r2SCAN run on TiV2C2 (R-3m), (11-20) surface, 8.8 Å film finished: average nearest-neighbour interatomic distance = 1.975 Å, slab thickness d between the centres of the outermost atoms = 7.407 Å, shortest interatomic contact = 1.877 Å
SOGGA11 run on post-perovskite MgGeO3 (Cmcm, No. 63), point defect Te_Ge, 1 out of 6 finished: ΔE_sub = 3.94 eV
SevenNet-0 (machine-learned potential) run on BaPdGa (P213) (remark: without LO-TO splitting) finished: maximum zone-center phonon frequency (no LO-TO splitting) = 176 cm⁻¹
r2SCAN run on Pd2Zn5 (P4/mbm, No. 127), (100) slab, 4.4 Å thick layer finished: average nearest-neighbour interatomic distance = 2.485 Å, slab thickness d between the centres of the outermost atoms = 4.100 Å, shortest interatomic contact = 2.471 Å
HSE06 run on Li2ZnSi (F-43m, No. 216), (110) slab, 6.3 Å thick layer finished: calculated bandgap energy = 0.00 eV
HSE06 run on CaZn2Sn2 (P4/nmm, No. 129), point defect Zn_Sn (q = 0) (4-fold site), 30-atom supercell finished: electronic DOS in a window of about ±0.4 eV centered on the Fermi energy = 0.200 states/eV per atom
r2SCAN run on FrGaSSe (P-1, No. 2), (110) slab, 10.6 Å thick layer finished: surface energy per unit area = 0.26 J/m²
r2SCAN run on Mo3B2 (P4/mbm, No. 127), point defect Pt_Mo (12-fold site), 1 out of 18 finished: lattice parameter along the a axis = 6.019 Å, lattice parameter c = 3.146 Å, average distance from the dopant site to its 12 nearest neighbors = 2.654 Å, change in cell volume per atom = -0.070 %
HISS run on Ba2CN2I2 (C2/m, No. 12), (010) slab, 4.7 Å thick layer finished: ionisation energy = 6.34 eV
HSE06 run on monoclinic Ba2TiO4, point defect Ga_Ti, 1 out of 4 finished: ΔE_sub = 6.40 eV
HISS run on Ta3Nb2TiC6 (P1, No. 1), point defect V_C (q = 0) (site 5 of 6), 24-atom supercell finished: electronic DOS in a window of about ±0.4 eV centered on the Fermi energy = 0.246 states/eV per atom
optB86b-vdW run on ZrNi2Al5 (I4/mmm, No. 139), point defect W_Zr, 1 out of 5 finished: electronic DOS in a window of about ±0.4 eV centered on the Fermi energy = 0.293 states/eV per atom
HISS run on Fr2LaAgBr6 (Fm-3m, No. 225), point defect La_i (q = 0), 40-atom supercell finished: calculated max. energy gap near EF = 3.045 eV, calculated highest occupied to lowest unoccupied eigenvalue gap = 0.837 eV, net μ_spin per cell = 3 μ_B, maximum local spin moment = 0.897 μ_B
PET-MAD-S 1.6+D3(BJ) (machine-learned potential) run on InRhF6 (C2/m, No. 12) finished: incompressibility = 51 GPa
vdW-DF-cx run on Zr2InS4 (P2/m, No. 10), point defect V_Zr (q = 0) (site 1 of 2), 28-atom simulation cell, with respect to the elemental phases (remark: doubtful: it includes the strain energy of another functional's geometry) finished: formation enthalpy = 4.24 eV
HSE06 run on Ni5PdFe2 (I4/mmm, No. 139) finished: calculated bandgap energy = 0.00 eV
r2SCAN run on ScBi3O6 (P2_1/c, No. 14) finished: mh* (harmonic average over directions) = 0.973 m_0
DD-PBE0 run on Ba4Au2AsP (P2/m, No. 10), point defect Cu_Au (site 1 of 2), 1 out of 8 finished: calculated max. energy gap near EF = 1.217 eV, calculated highest occupied to lowest unoccupied eigenvalue gap = 1.217 eV
BEEF-vdW run on Cd2SnPbPAs3 (P1, No. 1) finished: ΔHf = -0.03 eV/atom
HSE03 run on W2Pt4Ni3, (100) film, about 8 Å thick (on the ordered crystal's own axes), with Co for the outermost Ni (remark: doubtful: the result may owe much to the strain of another method's geometry) finished: vacuum work function = 4.28 eV
HISS run on VTe2H (R3m, No. 160) finished: calculated bandgap energy = 1.34 eV
HSE06 run on MgAu14Cu (P4/mmm) finished: electronic DOS in a window of about ±0.4 eV centered on the Fermi energy = 0.245 states/eV per atom
r2SCAN run on Ti3W3Al2 (R32, No. 155), (10-10) slab, 6.1 Å thick layer finished: surface energy per unit area = 2.43 J/m²
PBEsol run on RuPt12Pd3 (P4/mmm, No. 123), point defect Ni_Pt (site 4 of 5), 1 out of 24 finished: spin polarisation in the vicinity of the Fermi level = -1.44 %
MEAM (force field) run on Mn2Fe5Co (P-6m2, No. 187) finished: elastic modulus C44 = 38.17 GPa, νH = 0.373, polycrystalline P-wave velocity = 5.443 km s⁻¹, polycrystalline shear wave velocity = 2.446 km s⁻¹, Debye characteristic temperature from elastic data = 360.6 K
revTPSS run on Al2In2NPAs2 (Pmm2, No. 25) (remark: doubtful: it includes the strain energy of another functional's geometry) finished: mixing enthalpy with respect to Pmm2 In4NPAs2 and Pmm2 Al4NPAs2 = 38.68 meV per atom
PBEsol run on L12 VCo3, point defect Nb_Co, 1 out of 24 finished: ΔE_sub = 1.21 eV
SOGGA run on KCuZrSe3 (Cmcm, No. 63), point defect As_Se (3-fold site), 1 out of 18 (remark: doubtful: it includes the strain energy of another functional's geometry) finished: ΔE_sub = 1.75 eV
r²SCAN+SOC run on Sr9YAg4Zn2 (Cm, No. 8), distant dopant pair (remark: doubtful: it includes the strain energy of another functional's geometry) finished: E_int of the pair (< 0 for attraction) = -0.048 eV
DSH run on RbSbS2 (P-1, No. 2), point defect N_S (site 4 of 4), 1 out of 16 finished: calculated highest occupied to lowest unoccupied eigenvalue gap = 2.157 eV, net μ_spin per cell = 1 μ_B, maximum local spin moment = 0.568 μ_B
rev-vdW-DF2 run on ZrTiPdIn (P4mm, No. 99), (110) slab, 6.4 Å thick layer finished: vacuum work function = 4.24 eV
TM run on TaAg5Pt3 (Imm2) (remark: doubtful: the cell and its end members may not have kept one structure) finished: mixing enthalpy with respect to I4/mmm TaPt8 and I4/mmm TaAg8 = -73.17 meV per atom